thallium indium chloride (TlInCl2) (space group Amm2) was studied in DFT-r2SCAN, where its r2SCAN electronic dielectric constant equals 5.49.
mercury scandium sulfide (HgSc2S4) (space group Fd-3m) was studied in DFT-HSE06, where its calculated min. direct gap equals 1.13 eV.
intermetallic TiTaOs2 (space group Fm-3m) was studied in DFT-r2SCAN, where its calculated band gap equals 0.0 eV.
Mg2 O6 Si1 Ti1 (space group R-3) was studied in DFT-HSE06, where its net spin moment equals 0.0 μB/atom.
Ba2 Na1 Po4 Tl1 (space group I-42m) was studied in derived from perturbation theory for the dielectric response (r2SCAN), where its highest principal index of refraction equals 3.29 and its mean Born dynamical charge on Tl equals 3.04 e.
Within r2SCAN+rVV10, from the optical spectrum, barium rhodium phosphide (BaRh2P2) (space group I4/mmm) (wavelength: 633, thickness: 10) is found to have a ħω_p (Drude) of 4.26 eV.
barium strontium niobium oxide (BaSrNb2O6) (space group P4/mmm) was studied in r2SCAN, from the optical spectrum, where its ħω_p (Drude) equals 4.68 eV.
Within DFT-r2SCAN, Ca1 Ge2 Mg1 O6 (space group R3) is found to have an electron density-of-states effective mass of 0.38 m₀, an electron effective mass in the lightest direction of 0.35 m₀, a maximum directional electron effective mass of 0.46 m₀, an energy of the next band above the CBM at the same k-point, relative to the CBM of 3.01 eV, a m*_DOS,h of 16.74 m₀ and a minimum eigenvalue of the hole effective-mass tensor of 4.25 m₀.
Within phonons alone in PBEsol, at 300 K, intermetallic MgPd2Al (space group Fm-3m) is found to have an electron mean free path at 300 K of 17.6 nm.
Within DFT-HSE06, Na2Si3O7 (disodium trisilicate) (space group Cmc21) is found to have a calculated min. direct gap of 6.71 eV.
F6 Si1 Yb1 (space group R-3m) was studied in DFT-r2SCAN, where its calculated band gap equals 1.4 eV.
Within DFT-r2SCAN, Br2 I1 Li3 (space group P-3m1) is found to have a density ρ of 3.73 g/cm^3, a decomposition energy (negative if stable) of 30 meV/atom and a cohesive energy E_c of 3.04 eV per atom.
Within DFT-r2SCAN, rubidium palladium sulfide (Rb2Pd3S4) (space group Fmmm) is found to have a density ρ of 4.56 g/cm^3, a decomposition energy (negative if stable) of -67 meV/atom and a cohesive energy E_c of 3.71 eV per atom.
P2 Si3 (space group P21/m) was studied in DD-r2SCANH, where its smallest vertical gap relative to the band gap E_g, both from DD-r2SCANH equals 0.06 eV.
Within DFT-r2SCAN, Al3 B4 Na3 O12 (space group I-43d) is found to have a formation energy from the elements of -2.7 eV per atom.
Within the Bethe-Salpeter equation (on r2SCAN's bands, from G0W0's gap), lithium titanium bromide (Li2TiBr6) (space group P-31m) (gap: G0W0) is found to have a calculated first bright exciton energy (based on the G0W0 gap) of 2.30 eV.
Within r2SCAN+rVV10, cesium manganese antimonide (CsMnSb) (space group P4/nmm) is found to have a net spin moment of 0.0 μB/atom.
MgMo2Pt (space group F-43m) was studied in r2SCAN, from the optical spectrum, where its ħω_p (Drude) equals 2.39 eV.
Within DFT-r2SCAN, titanium niobium nitride (Ti4NbN5) (space group I4/m) is found to have an α²F-weighted log-average phonon energy from r2SCAN of 28.0 meV, a clean-limit London penetration depth of 41 nm, a ξ_0 (clean limit, r2SCAN) of 32 nm, a superconducting gap variation over the Fermi surface (r2SCAN) of 69 % and a λ_ep⟨(ħω)²⟩ with the r²SCAN functional of 1120 meV².
O6 Sn1 Sr1 Te1 (space group P312) was studied in a calculation of effective masses (r2SCAN on HSE06's structure, without spin-orbit coupling), where its ⟨m_h*⟩ equals 6.77 m₀, its electron density-of-states effective mass equals 0.44 m₀, its electron effective mass in the lightest direction equals 0.40 m₀, its maximum directional electron effective mass equals 0.57 m₀, its energy of the next band above the CBM at the same k-point, relative to the CBM equals 3.18 eV and its m*_DOS,h equals 10.02 m₀.
In the lab, Ba0.5Sr0.5TiO3 (alloy, Pm-3m) shows an electronic permittivity of 5.72 (298 K, square of refractive index, film deposited at 40% OMR, refractive index squared). BaSrTi2O6 (BST 50/50) (space group R3m) was studied in DFT-r2SCAN, where its r2SCAN electronic dielectric constant equals 5.38.
sodium tin nitride (NaSnN) (space group P63mc) was studied in DD-r2SCANH with spin-orbit coupling, where its calculated band gap equals 2.1 eV.
rubidium nickel selenide (RbNi3Se4) (space group P6/mmm) was studied in DFT-r2SCAN, where its lowest plasma energy E_p over electric-field directions equals 0.47 eV, its solar absorptivity of a planar surface equals 70 % and its visible light transmission (VLT) at 200 nm film thickness equals 0.0 %.
Within a calculation of effective masses (r2SCAN on HSE06+D3's structure, without spin-orbit coupling), I4 Sb1 Tl1 (space group P21) is found to have a minimum eigenvalue of the hole effective-mass tensor of 1.30 m₀, an effective hole mass m_h* along the direction of largest mass of 3.41 m₀, an energy separation to the next band at the valence band maximum of 0.21 eV, a smallest vertical gap to the next band up among states near the conduction band edge of 0.00 eV, a smallest separation ΔE_min to the next band for near-edge hole states of 0.01 eV and a magnitude of the exchange splitting of the conduction band edge of 0.00 eV.